Computed values

Compound & Case & Functional & Remark & Ir-O bond length in the transition state (breaking bond) [Å] & ν‡ (magnitude of the imaginary frequency, fixed slab) [1/cm] & Bader charge on the adsorbate in the transition state (net) [e] & ZPVE correction to the forward barrier height [eV] \\
\hline
acac loss from adsorbed Ir(acac)(CO)2, giving Ir(CO)2* and acac*, over Ir(111) at a precoverage of 6.2 CH3 per nm² & 1.61 nm² cell, acac: acetylacetonate & rev-vdW-DF2 & DFT didn't follow the whole path & 2.65 & 45 & -0.53 & -0.07 \\